Calculated properties

CaScPt2Al in I-4m2, #119, neutral hydrogen interstitial, 25-atom simulation cell, with respect to the elemental phases; PBEsol; defect formation enthalpy ΔHf -0.11 eV
Co2AuS4 in I41/amd, #141, magnesium replacing cobalt, site fraction 1/8; PBEsol; unit cell dimension a 6.834 Å; lattice parameter c 9.656 Å; average distance from the dopant site to its 6 nearest neighbors 2.482 Å; change in cell volume per atom 3.208 %